Computed values

At the r2SCAN level, a (3 1 -2)-oriented HfTi3N surface (C2/m) shows a surface energy of 2.06 J/m².
According to r2SCAN, the (010) surface of CoAl4 (Cmmm) (no spin) has a surface energy of 1.30 J/m².
According to r2SCAN, a (1 0 0)-oriented La5Te3 surface (Pnma) has a surface energy of 0.64 J/m².
According to r2SCAN+rVV10, the (010) surface of Sc2ZrN (Immm) has a surface energy of 1.57 J/m².
At the r2SCAN level, a (1 1 0)-oriented Cu3Al4 surface (Ia-3d) shows a surface energy of 1.04 J/m².
According to r2SCAN, a (1 1 1)-oriented half-Heusler LiGaSn surface has a surface energy of 0.82 J/m².
At the r2SCAN+rVV10 level, a (0 1 0)-oriented HfAsTe surface (Immm) shows a surface energy of 0.75 J/m².
At the r2SCAN+rVV10 level, a (1 1 1)-oriented double perovskite Sr2YbNbO6 surface shows a surface energy of 1.41 J/m².
According to r2SCAN, a (0 1 0)-oriented Y5Si4 surface (Cmce) has a surface energy of 1.25 J/m².
According to r2SCAN+rVV10, the (312) surface of CdSnSb2 (I-42d) has a surface energy of 0.61 J/m².
According to r2SCAN, a (0 1 0)-oriented GdCo2Ni2B surface (Cmm2) has a surface energy of 2.08 J/m².
According to r2SCAN, a (1 2 1)-oriented CaNi2Al5 surface (Immm) (spin polarisation off) has a surface energy of 1.41 J/m².